| Crystal | Symmetry | System | Theory | Result |
|---|---|---|---|---|
| NaBiTi2O2F8 | #5 | - | r²SCANh | ion-clamped dielectric constant 3.00; wavenumber of the lowest optical phonon at the Γ point -129 cm^-1; maximum zone-center phonon frequency with LO-TO splitting 918 cm^-1 |
| Pb2Re2O9 (1 1 0) surface | #82 | - | r2SCAN | valence band maximum below the vacuum level 7.47 eV |
| In3GaSe3 | Pnnm | - | r2SCAN | rigidity modulus 16 GPa; modulus of elasticity in tension 40 GPa |
| LuCuO2 | #194 | - | r²SCAN+U | calculated bandgap energy 3.00 eV |
| LiYVWO6 | #146 | - | r²SCAN+U | bulk elastic modulus 124 GPa |
| CoBe2 | #189 | spin-orbit: if heavy | isotropic Eliashberg theory in r²SCAN | isotropic Eliashberg T_c (r2SCAN, SOC-corrected where applicable) 0.0 K |
| Be2Ge5N8 (1 0 0) surface | #11 | - | r2SCAN | surface energy per unit area 1.17 J/m2 |
| Be2AlF7 | #5 | - | r2SCAN | bulk elastic modulus 75 GPa |
| Na2SnGeBr6 (2-1-13) surface | #146 | - | r²SCAN+rVV10 | surface energy per unit area 0.22 J/m2 |
| TaWB2 | #38 | - | r2SCAN | E_f -0.64 eV atom⁻¹ |
| BaMgBiH | #129 | - | HSE06 | calculated direct gap E_g^dir 1.57 eV |
| YNiAl2 (0 4 1) surface | #63 | treated as non-magnetic | r2SCAN | surface energy per unit area 1.58 J/m2 |